Calculated properties

Be3Cd2STe4 (space group Cm)
functional: hybrid DFT (HSE06)
average Be nearest-neighbor distance: 2.290 Å
average Cd nearest-neighbor distance: 2.676 Å

BeMgCd$_4$S$_2$Se$_4$ (space group Cm, monoclinic)
functional: hybrid DFT (HSE06)
average Be nearest-neighbor distance: 2.090 Å
average Mg nearest-neighbor distance: 2.408 Å